Compound	Method	Remark	Site-to-site spread (1σ) in the energy of an OH group next to two trapped electrons, referenced to the hydride, for charge state -1 [eV]
interstitial H in loosely packed, low-density amorphous InGaZnO4 (4.75 g/cm³)	HISS	a learned potential made the glass; not checked against measurements; some of its traps are shallow in r2SCAN, and may ionise in a larger cell	0.50